amorphous HfO₂ with 6.7×10¹⁴ OH/cm², reaction O-[C4H12NSi]* + MoCl5 → O-MoCl4* + [C4H12NSi]Cl at a full inhibitor layer of bis(dimethylamino)dimethylsilane (bound by SiMe2(NMe2)2 + H* → SiC4H12N* + C2H7N; 1.7 per nm²), less one molecule per cell,, 1.19 nm² supercell / r²SCAN+rVV10 (remark: not checked against measurements; one patch of a glass that a learned potential made) / saddle-point energy relative to the isolated reactants -0.18 eV / energy of the adsorbed products relative to the separated reactants -0.91 eV / E(separated products) − E(separated reactants) -0.78 eV